Calculated properties

crystal; symmetry; case; method; remark; result
the second transition state in the aqueous cleavage of the Si-O bond of Si(CH3)(OH)2-OSiH3 (a cluster model of a low-k organosilicate) by acid hydrolysis with H3O⁺; -; "6 further explicit waters, etchant at 1 mol/L, associative path; at this point: Si-O breaks"; ωB97M-V/SMD//B3LYP-D4; -; "WBI(Si–O_leaving) 0.20; IAO charge on the central Si atom 1.80 e; net atomic charge of the leaving O from IAO population analysis -0.87 e"
Al; Fm-3m; randomly placed As atoms on Al sites, 12.0 per 100 lattice sites, atoms at rest, averaged over directions; r2SCAN + Kubo-Greenwood on PBEsol geometries; -; "ρ_res 20.5 micro-ohm cm; ρ_res/c (c = defect concentration) 1.7 μΩ cm per % of sites"
CdTe (F-43m) with Al on 6.25% of the Cd sites (9.0×10²⁰ cm⁻³); -; periodic array of neutral dopants, at the undoped r2SCAN+rVV10 lattice, no spin-orbit coupling; LAK on r2SCAN geometries; "not checked against measurements; the sampled k-points may miss some valleys"; Fermi level position with respect to the conduction band edge (EF − Ec) 1.053 eV
oxygen vacancy near the GeO₂/Ge(001) interface; -; 4.8 Å into the amorphous GeO2 from interface 1, at a site bonded to 2 Ge; HSE06; "one site in one model; one charge is only metastable; this method missed its lab check; includes rebonding"; "energy level above the valence band of germanium for a vertical change of charge state from -1 to 0 0.09 eV; structural relaxation energy after vertical charging, q = -1 to q = 0 1.20 eV; ΔQ (0/-1) 6.8 amu^½ Å"
OH-terminated amorphous Al₂O₃ (7.2 OH nm⁻²); -; "C atom (in a molecule with no bond to the surface; bonded to O and Ru; one of 3 alike) of intact adsorbed tricarbonyl(2,3-dimethylbutadiene)ruthenium, coverage 0.90 per nm²"; HSE06 ΔSCF on r2SCAN+rVV10 geometries; "its lab check passed, but had no case like this; one small patch, and a learned potential made the glass; the surface is metastable, as it has a lower form"; C 1s binding energy (referenced to the vacuum level of the adsorbate-free surface, calibrated to one measured line) 293.30 eV
oxygen interstitial (O_i) in a-In-Ga-Zn-O with In:Ga:Zn = 1:3:2; -; at a site where it rests at charge 0 as a peroxide ion, with O bonded to Ga at 1.94 Å, Ga at 2.12 Å, and O bonded to Zn at 2.02 Å, Ga at 2.16 Å, Zn at 2.19 Å, Fermi level at the conduction band minimum, against ½O2; HSE06; "a learned potential made the glass; not checked against measurements, and a related check on crystals missed; one site in one model"; "charged-state formation energy (q = 0) 0.97 eV; charged-state formation energy (q = -2) -2.47 eV"
monoclinic hafnium(IV) oxide; -; Sn–O complex (Sn_Hf–Oᵢ), charge +1, spin 1/2, about C1 symmetry, nucleus: O with 1 Sn at 2.03 Å, 2 Hf at 2.08 to 2.13 Å and 1 O at 2.32 Å, 2.32 Å from the atom with the most spin; HSE06; -; "oxygen-17 hyperfine interaction tensor eigenvalue closest to zero -2.01 MHz; ¹⁷O A-tensor eigenvalue of intermediate magnitude -2.36 MHz; ¹⁷O principal hyperfine coupling constant (largest in magnitude) -38.8 MHz; core contribution to the ¹⁷O Fermi contact term 10.0 MHz"
initially bare MgO(100), after replacing 8.5 O per nm² by S; -; 1.41 nm² cell; r2SCAN+rVV10; "a rebuilt layer, which a real surface needn't reach; from a provisional projection"; "average ICOHP between added S and its bonded Mg neighbors (5 in all, at least one more than 0.6 Å above it) -1.33 eV; mean ICOBI per S–Mg bond for added S coordinated to 5 Mg and lying more than 0.6 Å below at least one of them 0.18"